## cubic carbon (space group Fd-3m), substitutional Ag dopant (Ag_C), charge -2, spin 1/2, about Cs symmetry, nucleus: C with 4 C at 1.52 to 1.55 Å, 2.31 Å from the atom with the most spin
PBEsol on HSE06 geometries results
¹³C isotropic hyperfine parameter a_iso: 23.7 MHz
dipolar part of the ¹³C hyperfine interaction, (A∥ − A_iso)/2: 2.44 MHz
atomic spin population (Voronoi partitioning): 0.021 electrons

## 4H-silicon carbide (space group P6_3mc), Al–Si complex (Al_Si–Si_C), 4H polytype, charge 0, spin 1/2, on the quasi-cubic site of C and the quasi-cubic site of Si, about C3v symmetry, nucleus: C with 4 Si at 1.92 to 1.93 Å, 4.9 Å from the atom with the most spin
r²SCAN on HSE06 geometries results
remark: in a test radical the isotropic part was over 25% off the all-electron value
¹³C isotropic hyperfine parameter a_iso: 12.4 MHz
dipolar part of the ¹³C hyperfine interaction, (A∥ − A_iso)/2: 0.21 MHz

## BN (space group F-43m), C on N's site next to S on N's site, charge +1, spin 1/2, about Cs symmetry, nucleus: C with 4 B at 1.57 to 1.70 Å, part of the defect and with the most spin
PBEsol on HSE06 geometries results
¹³C isotropic hyperfine parameter a_iso: 13.1 MHz
dipolar part of the ¹³C hyperfine interaction, (A∥ − A_iso)/2: 30.6 MHz
atomic spin population (Voronoi partitioning): 0.262 electrons

## monoclinic zirconia, C–Ga complex (C_O–Ga_Zr), charge +2, spin 1/2, on the O site with 3 Zr at a mean 2.09 Å, about C1 symmetry, nucleus: C with 2 O at 1.34 Å, 1 Ga at 1.90 Å and 1 Zr at 2.68 Å, part of the defect and with the most spin
PBEsol on HSE06 geometries results
¹³C isotropic hyperfine parameter a_iso: 34.8 MHz
dipolar part of the ¹³C hyperfine interaction, (A∥ − A_iso)/2: 39.0 MHz
atomic spin population (Voronoi partitioning): 0.419 electrons

## β-silicon nitride (space group P6_3/m), C–Mg complex (C_N–Mg_Si), charge 0, spin 1/2, on the N site with 3 Si at a mean 1.73 Å, about C1 symmetry, nucleus: C with 1 N at 1.53 Å, 2 Si at 1.91 Å and 1 Mg at 2.27 Å, part of the defect and with the most spin
PBEsol on HSE06 geometries results
¹³C isotropic hyperfine parameter a_iso: 62.4 MHz
dipolar part of the ¹³C hyperfine interaction, (A∥ − A_iso)/2: 58.8 MHz
atomic spin population (Voronoi partitioning): 0.589 electrons